Simulation summary

Crystal, Symmetry, Case, Method, Remark, Result
Ca1 Cd1 O2, #129, -, RPA@r2SCAN, -, formation energy -2.26 eV per atom
Te4 V3, #148, -, DFT (PBEsol), without LO-TO splitting, highest zone-center phonon 293 cm⁻¹
V3FeCo4, I4/mmm, at 5 GPa, DFT (PBEsol), -, change in volume -1.911 %
Co6 Ni1 Pt1, #187, -, MACE-MPA-0 (machine-learned potential), -, lowest optical phonon at the zone centre (negative if imaginary) 98.00 cm⁻¹